Simulation summary

## Nb1 O8 Ti2 V1 in Immm, -1.6% biaxial strain in the (010) plane
PET-OMat-S (machine-learned potential) results
E_strain: 9.692 meV/atom
mean in-plane stress (negative in compression): -9.092 GPa

## Co1 Pt2 Si4 Zr1 in Pm
PET-OMat-S (machine-learned potential) results
ΔEf: -0.55 eV atom⁻¹

## ordered ZnS0.5Se0.5 in P-4m2, -2.4% biaxial strain in the (001) plane, other dimensions held
GGA-PBEsol results
lowest zone-center optical phonon frequency (negative if imaginary): 71.61 cm⁻¹
ε∞ (isotropic average): 6.663

## ordered In0.2Ga0.6Al0.2P in R3m, +1.5% biaxial strain in the (0001) plane
PET-OMat-S (machine-learned potential) results
E_strain: 4.822 meV/atom
mean in-plane stress (negative in compression): 2.288 GPa